Computed values

Formula; Symmetry; System; Theory; Remark; Result
fourth intermediate in the aqueous cleavage of the Si-O bond of SiF3-OHf(OH)3 (a cluster model of a silicate of Hf) by HF; -; "3 further explicit waters, etchant at 1 mol/L, associative path; at this point: adduct"; ωB97M-V/SMD//B3LYP-D4; -; "Si(central)–O(leaving) Wiberg index 0.45; IAO charge on the central Si atom 1.97 e; leaving-oxygen IAO charge -0.82 e"
Ta_5 cluster on the clean ZrN(100) surface; -; unreacted adsorbed state; r2SCAN+rVV10; "this method missed its lab check; the program warned about an electronic state"; flat-lying to heaped or upright conversion energy -0.11 eV
surface-hydroxylated m-ZrO2(-111) (4.5 OH_br/nm²); -; "surface O atom (bonded to Zr, and to Hf of the adsorbate; 0.6 Å above the adsorbate-free surface's top heavy atom) beside the adsorbed product of the step O-H* + O-Hf(NMe2)3* → (O)2Hf(NMe2)2* + HNMe2 (earlier: Hf(NMe2)4 binds at O-H and loses NMe2 as HNMe2), adsorbate coverage of 0.75 per nm²"; r2SCAN ΔSCF on r2SCAN+rVV10 geometries; "its lab check passed, but had no case like this; the product may have lower forms"; "binding energy E_b of the oxygen 1s level with respect to the vacuum level of the surface without adsorbates (calibrated to one measured line) 533.57 eV; O 1s chemical shift referenced to the substrate's own O 1s line -1.09 eV; initial-state O 1s chemical shift referenced to the substrate signal -1.15 eV; final-state (screening) contribution to the O 1s binding energy shift from the substrate line 0.06 eV"
gas-phase ion-pair formation e⁻ + PMe2(tBu) → PMe(tBu)⁺ + CH3⁻ + e⁻; -; -; r2SCAN-D4//ωB97X-D3(BJ); not checked against measurements; thermochemical onset at 0 K 10.28 eV
gaseous InMe2Ph; -; name: dimethyl(phenyl)indium; CCSD(T)//ωB97X-D3(BJ); not checked against measurements; "vertical ionization potential 9.02 eV; adiabatic ionization potential 8.12 eV; adiabatic electron affinity (EA_a) 0.51 eV; anion vertical detachment energy 1.23 eV"
hydroxylated bixbyite In2O3(111), with 3.4 bridging OH per nm²; -; "N atom (in NH2; bonded to 2 H, and to 2 In of the surface) of the adsorbed product of the step OH* + NH3 → NH2* + H2O, coverage 0.56 per nm²"; r2SCAN+rVV10; the product may have lower forms; "bond length d(N-H) 1.02 angstrom; shortest adsorbate–surface N–In distance 2.29 angstrom; longest adsorbate–surface N–In bond 2.31 angstrom; height above the topmost non-hydrogen atom of the adsorbate-free surface 0.2 angstrom"
monoclinic HfO2; -; La_Hf-F_O complex, charge -1, spin 1/2, on the O site with 3 Hf at a mean 2.08 Å, about C1 symmetry, nucleus: Hf with 7 O at 2.05 to 2.23 Å, 3.36 Å from the atom with the most spin; hybrid DFT (HSE06); "hardly checked against measurements for such a metal; this charge is never the stable one; the orbital term is left out, and may be large; the isotropic part lacks core polarization"; "principal component of A(¹⁷⁷Hf) with the smallest absolute value 16.2 MHz; ¹⁷⁷Hf HFC principal value A_ii (second largest in magnitude) 18.7 MHz; hafnium-177 hyperfine interaction tensor eigenvalue farthest from zero 19.1 MHz"
bulk SnF4; I4/mmm; etch reaction SnF4(s) + 3 HI(g) → SnFI3(g) + 3 HF(g); rev-vdW-DF2//r2SCAN+rVV10; only r2SCAN+rVV10 has a lab check's verdict; ΔE_overall per atom removed -0.52 eV
non-crystalline In-Ga oxide of metal composition In:Ga = 3:1; -; O atom (neighbours Ga at 1.88 Å (which has 4 O), Ga at 2.15 Å (6 O), In at 2.18 Å (6 O), In at 2.38 Å (6 O)), sample 5, generated by quenching, no defect introduced, smeared by 1 eV, energy axis anchored to the peak position measured for ZnO; r2SCAN with a full core hole; "not checked against measurements; a learned potential made the glass"; "X-ray absorption cross-section σ at O K-edge peak 1 of 3 1.13 Mb; σ_peak (O K-edge, 2nd of 3 peaks) 0.84 Mb; maximum cross-section of the 3rd of 3 peaks in the O K-edge absorption spectrum 0.65 Mb"
α-cristobalite SiO2(101) slab terminated by 4.9 single Si–OH groups per nm² of surface; -; "etch step (*O)2SiF2 + HCl(g) + NH3(g) → (*O)SiClF2 + *OH + NH3(g) (HCl breaking the Si-O back bond, with NH3 as the proton's relay; once the site has reacted with 1 HF), simulation cell of 1.63 nm²"; HSE06-D3(BJ)//r2SCAN+rVV10; not checked against measurements; "overall reaction energy (isolated reactants to isolated products) 0.21 eV; reaction energy ΔE at the most favourable site found (isolated reactants to isolated products) 0.01 eV; E(adsorbed products) − E(separated reactants) -0.52 eV"
one B atom on free-standing pristine monolayer 1H-MoS2; -; at the transition state for passing through; r2SCAN+rVV10; "the top may be in a higher spin state; the top is a crossing of two spin states, not a saddle"; "E_def(sheet) 1.45 eV; total magnetization 1 Bohr magnetons"
the gas-phase dissociation FeBr(CO)3 → FeBr(CO)2 + CO; -; -; CCSD(T)//ωB97X-D3(BJ); "not checked against measurements; some of this molecule's thresholds have a large triples correction; a ground state's spin is unsure"; bond dissociation energy at 0 K 1.03 eV
adsorbed BH3 → adsorbed BH2 + adsorbed H on Rh(111) bearing 2.5 Me-amd ligands per nm²; -; 1.57 nm² cell, Me-amd: N,N'-dimethylacetamidinate; r2SCAN+rVV10//rev-vdW-DF2; "the same calculation in rev-vdW-DF2 missed its lab check on clean surfaces' barriers; any barrier to entering the layer is left out; the slab's lower magnetic state isn't used"; saddle-point energy with respect to the gaseous reactant -2.87 eV
amorphous In-Ga-Zn oxide (In:Ga:Zn = 1:1:2); -; "O atom (neighbours Zn at 2.03 Å (which has 4 O), In at 2.11 Å (6 O), Ga at 2.15 Å (5 O), In at 2.31 Å (4 O), Zn at 2.45 Å (5 O); 3.26 Å from the defect) at an O vacancy holding one H (charge -1; as H on metal; the missing O was bonded to 1 In, 1 Ga and 2 Zn; nearest metals In at 2.0 Å, Zn at 2.0 Å, Zn at 2.1 Å, Ga at 2.2 Å and Zn at 3.4 Å)"; r2SCAN ΔSCF; "not checked against measurements; a learned potential made the glass; metals trap two of the electrons, and in HSE06 such forms are almost never as stable as charge +1; without the cell's charged background, about 0.2 eV higher per unit of positive charge"; O 1s binding energy relative to the average for oxygen in the defect-free film -0.89 eV
Si2N2O; -; primary knock-on nitrogen atom, sinoite phase, lattice parameters c < b < a, knock-on atom bound to 3 Si, supercell of 200 atoms at 0 K, launched in the [-0.17 1 -0.64] direction, 54° from head-on toward a bonded neighbour, Si atom 1.0 Å ahead and 1.4 Å off the launch line; r2SCAN molecular dynamics; "this method missed its lab check in oxides; from the kinematics of one head-on collision with a free atom"; "kinematic threshold energy E_th of incident H ions for any lasting lattice damage 65.5 eV; kinematic threshold energy E_th of incident He ions for any lasting lattice damage 23.7 eV; kinematic threshold energy E_th of incident B ions for any lasting lattice damage 16.7 eV; kinematic threshold energy E_th of incident F ions for any lasting lattice damage 16.8 eV; kinematic threshold energy E_th of incident Ar ions for any lasting lattice damage 21.3 eV; kinematic threshold energy E_th of incident As ions for any lasting lattice damage 30.9 eV"
MgO; -; substitutional vanadium impurity at the Mg site, defect charge 0, electron spin 3/2, local symmetry close to Oh; hybrid DFT (HSE06); -; "total spin population on the Mg atoms 0.04 electrons; total spin population on the O atoms 0.28 electrons; total spin population on the V atoms 2.67 electrons"